[HSE06] KRhF6 (R-3): lowest zone-center optical phonon frequency (negative if imaginary) = -312.6 cm-1
[PET-OMat-S (machine-learned potential)] CaCd5P4 (P-3m1): lowest zone-center optical phonon frequency (negative if imaginary) = 32.99 cm-1
[HSE06] PtNiAs2 (No. 164): lowest zone-center optical phonon frequency (negative if imaginary) = 81.90 cm-1
[r²SCAN] RbK3Zn2As2H2 (Pm), -1.2% uniaxial strain along [001]: lowest zone-center optical phonon frequency (negative if imaginary) = 49.48 cm-1, direction-averaged optical dielectric constant = 5.180, directionally averaged long-wavelength refractive index = 2.276
[PBE0] CrBa2SbO6 (No. 225), under biaxial strain of -0.75% in the (111) plane: lowest zone-center optical phonon frequency (negative if imaginary) = 131.7 cm-1
[HSE06+D3(BJ)] C2F6S (No. 11), under 3 GPa pressure: lowest zone-center optical phonon frequency (negative if imaginary) = 33.70 cm-1
[r²SCAN] MoN (P63/mmc), -0.5% uniaxial strain along [0001]: lowest zone-center optical phonon frequency (negative if imaginary) = 115.3 cm-1
[HSE06] lead sulfide (No. 11): lowest zone-center optical phonon frequency (negative if imaginary) = 27.22 cm-1